DFT results

Within HSE06, Si substituting for C in MgTi2C (space group R-3m) (1 in 7) is found to have a density of states N(E) averaged over approximately E<sub>F</sub> ± 0.4 eV of 0.367 states/eV per atom.

Within rVV10, a Fe<sub>Mo</sub> center (site 3 of 3) in TaMo<sub>3</sub>Se<sub>8</sub> (space group Pm, No. 6) (substituted fraction x = 1/6) is found to have a density of states N(E) averaged over approximately E<sub>F</sub> ± 0.4 eV of 0.211 states/eV per atom.